DFT results

AuNiGe2 (P-3m1, no. 164); r2SCAN meta-GGA; principal component of the electric field gradient at the nickel site: -1.23 ×10²¹ V/m²; asymmetry parameter of the electric field gradient at Ni: 0.00; magnitude of C_Q(Ni): 4.81 MHz; maximum nickel nuclear quadrupole resonance (NQR) frequency: 2.40 MHz; principal component of the electric field gradient at the germanium site: 5.31 ×10²¹ V/m²; asymmetry parameter of the electric field gradient at Ge: 0.00